Compound, System, Functional, Remark, "Log10 of the reaction probability per collision from the gas (300 °C, if the layer doesn't block it)"
splitting of Ru(CO)₅* into Ru(CO)₄* and CO* on the (0001) face of ruthenium with preadsorbed hydrogen at 7.5 × 10¹⁴ cm⁻², 1.59 nm² cell, harmonic transition-state theory on optB88-vdW//rev-vdW-DF2, "the same calculation in rev-vdW-DF2 missed its lab check on clean surfaces' barriers; may be too fast, as any rise to the separated fragments isn't counted", 0.0
MoF₆* → MoF₅* + F* on Mo(321) precovered with 10.8 O/nm², 1.11 nm² cell, harmonic transition-state theory on optB88-vdW//rev-vdW-DF2, "the same calculation in rev-vdW-DF2 missed its lab check on clean surfaces' barriers; the layer rearranges into a higher form than its reference, and a lower one may exist; may be too fast, as any rise to the separated fragments isn't counted; further bonds break past the saddle", 0.0
the reaction Ni(CH2CHCH2)(Cp)* → Ni(cyclo[CCHCHCHCH])(CH2CHCH2)* + H* on Ni/Si-terminated NiSi(111) precovered with 2.6 N(CH3)2 per nm², 1.16 nm² cell, harmonic transition-state theory on rev-vdW-DF2, "this method missed its lab check on clean surfaces' barriers; the barrier may be too high, as the path starts above the reactants' lowest state; the layer rearranges into a higher form than its reference, and a lower one may exist; any barrier to entering the layer is left out; may be too fast, as any rise to the separated fragments isn't counted", -3.7
"SiH₃CH₃(ads) → SiH₂CH₃(ads) + H(ads) on TiSi₂(111) (C54 phase, Si termination, Cl precoverage 10.3 nm⁻²)", 1.36 nm² cell, harmonic transition-state theory on rev-vdW-DF2, "this method missed its lab check on clean surfaces' barriers; the layer has a lower arrangement that the search missed; the barrier may be too high, as the path starts above the reactants' lowest state; the surface itself rearranges; counts from the reactant's rearranged layer; the top may be too high, as its layer is in a higher form than the reactant's; may include a further rebuilding of the surface", -14.5